Computed values

Q: What does GGA-PBE give for Tl2SnAs2S6 (space group P-3)?
A: The ΔE$_f$ is -0.32 eV/atom.

Task: estimate the r²SCAN+U result for bismuth nickel manganese oxide (space group R-3, No. 148).
Answer: ΔE$_f$ -1.47 eV/atom

Task: estimate the GGA-PBE result for the K-Pd-Sn compound K$_4$PdSn$_4$ (space group P4$_2$/nmc, No. 137).
Answer: ΔE$_f$ -0.30 eV/atom

Q: What does r²SCAN give for 3R-CuO$_2$Rh?
A: The ΔE$_f$ is -0.81 eV/atom.